Ti4NbN4 (I4/m), (100) surface, 13.3 Å film by GGA-PBEsol -> density of states within about 0.2 eV of the Fermi energy 0.547 states/eV per atom
rhombohedral Pt4B (R-3m) by r2SCAN+SOC -> density of states within about 0.2 eV of the Fermi energy 0.602 states/eV per atom
orthorhombic lanthanum cobalt oxide (Pnma), (001) surface plane, 10.8 Å thick layer by r2SCAN+rVV10 -> density of states within about 0.2 eV of the Fermi energy 0.175 states/eV per atom, spin polarization P close to the Fermi level -54.23 %, largest on-site spin moment 2.245 Bohr magnetons
orthorhombic NbSe5 (Cmcm), freestanding sheet, 3-layer stack by rVV10 -> density of states within about 0.2 eV of the Fermi energy 0.392 states/eV per atom
Co3Al4 (R-3m), (0001) surface, 19.2 Å film by HSE06 hybrid DFT -> density of states within about 0.2 eV of the Fermi energy 0.508 states/eV per atom
tetragonal Ir3CuAl4 (P4/mmm), (110) surface plane, 8.4 Å thick layer by GGA-PBEsol (remark: doubtful) -> density of states within about 0.2 eV of the Fermi energy 0.377 states/eV per atom
tetragonal Cu5Al4 (I4/mmm) by r2SCAN meta-GGA -> density of states within about 0.2 eV of the Fermi energy 0.275 states/eV per atom
monoclinic TaSn3S8 (C2/m), freestanding sheet, 1L nanosheet by rVV10 -> density of states within about 0.2 eV of the Fermi energy 0.169 states/eV per atom
orthorhombic ScPdIn2 (Cmcm), (001) surface plane, 10.9 Å thick layer by HSE06 hybrid DFT -> density of states within about 0.2 eV of the Fermi energy 0.447 states/eV per atom
tetragonal VPt (P4/mmm), (110) surface plane, 13.2 Å thick layer by r2SCAN meta-GGA -> density of states within about 0.2 eV of the Fermi energy 0.931 states/eV per atom
cubic Sc2Ir6B (Fm-3m), (111) surface plane, 18.4 Å thick layer by HSE12s -> density of states within about 0.2 eV of the Fermi energy 0.516 states/eV per atom
CaBe2Ge2-type SrPd2Sb2, (100) surface plane, 13.9 Å thick layer by optB88-vdW -> density of states within about 0.2 eV of the Fermi energy 0.476 states/eV per atom